First-principles data

Q: What does r2SCAN meta-GGA give for YPtSi (space group P-6m2)?
A: The mean atomic volume is 19 Å³ per atom.